Computed values

monoclinic ZrO2 (No. 14), N_O-N_O pair, charge -1, spin 1/2, on the O site with 4 Zr at a mean 2.21 Å and the O site with 4 Zr at a mean 2.21 Å, about Ci symmetry, nucleus: Zr with 5 O at 2.07 to 2.30 Å and 2 N at 2.12 to 2.26 Å, 2.12 Å from the atom with the most spin, mean of 2 alike by HSE (remark: this charge is never the stable one; the sign means little, as η is near 1) -> ⁹¹Zr quadrupole coupling constant CQ 31.0 MHz, asymmetry parameter η 0.95
4H-SiC(0001) slab with one OH adsorbed on every first-layer Si atom, gain peak (mostly the O-H stretch of hydrogen-bonded OH bonded to Si; the higher in wavenumber of 2 such) in the infrared difference spectrum (after less before, reacting groups only, field normal to the surface, 20 cm-1 line width) of the step O-H* + Hf(NMe2)4 → O-Hf(NMe2)3* + HNMe2, computational cell 1.0 nm² in area by r²SCAN+rVV10 (remark: not checked against measurements; an idealized termination; the product may have lower forms) -> ΔIIR gained per cell (equal-height single line) 170 km/mol
dissociation of adsorbed CH3C(O)CHC(CH2)O into adsorbed CH3C(O)CHCCH2 and adsorbed O on the Si-terminated (011) surface of IrSi (b < a < c setting) precovered with 15.3 Si per nm², slab area 1.57 × 10⁻¹⁴ cm² per cell by rev-vdW-DF2 (remark: this method missed its lab check on clean surfaces' barriers; the surface itself rearranges; an adsorbed state may be short-lived; the barrier may be too high, as the path starts above the reactants' lowest state; the layer is metastable) -> Ea from the adsorbed reactant 1.11 eV
hydroxylated (001) face of monoclinic-phase HfO2 bearing 7.6 bridging OH groups per square nanometer, O atom (bonded to C, and to Hf of the surface) of intact adsorbed acetylacetone (enol), θ = 0.95 nm⁻² by PBEsol ΔSCF on r²SCAN+rVV10 geometries (remark: its lab check passed, but had no case like this; at best metastable, as a reacted form is lower) -> O 1s core ionization energy (relative to the vacuum level of the surface with no adsorbate, calibrated using one experimental peak) 536.96 eV, O 1s core-level shift with respect to the substrate line 1.56 eV
the gas-phase dissociative ionization e⁻ + BF3(py) → BF2(py) + F⁺ + 2 e⁻, py: pyridine by CCSD(T)//ωB97X-D3(BJ) (remark: not checked against measurements) -> thermochemical threshold at 0 K 23.16 eV
Al(N(CH3)2)(C2H5)2(ads) → Al(C2H5)2(ads) + N(CH3)2(ads) on D0₂₃ ZrAl3(110) (Al-terminated) by r²SCAN+rVV10//rev-vdW-DF2 (remark: the same calculation in rev-vdW-DF2 missed its lab check; a stray imaginary mode, so a lower structure may lie near; a reactant or product has no intact minimum; further bonds break past the saddle) -> Ea from the adsorbed reactant 0.68 eV, energy of the activated complex relative to the reactant in the gas phase -1.68 eV
AlP (No. 216), pure shear stress on the (111) plane in the [11-2] direction by r²SCAN -> τ_true(γ = 1.4%) 0.57 GPa, τ_true(γ = 3.5%) 1.38 GPa, τ_true(γ = 7%) 2.60 GPa, τ_true(γ = 10.5%) 3.64 GPa, τ_true(γ = 14%) 4.53 GPa, τ_true(γ = 17.5%) 5.27 GPa
Al7BN8 (No. 8), Ti_i, ordered compound, μi set to the pure elements by HSE (remark: a lower state may be missing; the guest may have taken a host atom's site; a hybrid suits this metal reservoir poorly; not checked against measurements) -> defect formation energy E^f for a mid-gap Fermi level 1.09 eV, most stable charge state with the Fermi level at midgap 2 e, charge-state +2 formation energy (EF at the VB maximum) -3.96 eV, charge-state +1 formation energy (EF at the VB maximum) -1.05 eV